| Crystal | Space group | Functional | E_form [eV/atom] |
|---|---|---|---|
| Sr16Fe16O47 | I4/mmm, no. 139 | r2SCAN+U | -2.25 |
| Mn2VGa | Fm-3m, no. 225 | r2SCAN | -0.31 |
| SrLaZnRuO6 | Pc, no. 7 | r2SCAN+rVV10 | -2.45 |
| Li5Ni2Fe5O12 | C2, no. 5 | r2SCAN | -1.76 |
| Pb5Bi2S8 | C2/m, no. 12 | r2SCAN+rVV10 | -0.59 |
| Ti4SiC2 | Cmcm | r2SCAN | -0.88 |
| Ta3CoAl2C | Fd-3m | r2SCAN | -0.61 |
| HgGa2O4 | Fd-3m, no. 227 | r2SCAN | -1.56 |